Computed values

At the HSE06 level, O incorporated on the C sublattice neighboring a C vacancy defect in 4H-silicon carbide (4H polytype, charge -1, spin 1/2, on the hexagonal site of C and the quasi-cubic site of C, about Cs symmetry, nucleus: C with 4 Si at 1.84 to 2.19 Å, 2.19 Å from the atom with the most spin, mean of 2 alike) shows an A_iso(¹³C) of 68.6 MHz, an anisotropic ¹³C HFC A_aniso (A∥ = A_iso + 2A_aniso) of 4.67 MHz, a N↑ − N↓ in the atom's Voronoi cell of 0.065 electrons, a s-orbital spin population in the atom's PAW sphere of 0.010 electrons and a p-projected spin magnetization within the atom's PAW sphere of 0.028 electrons.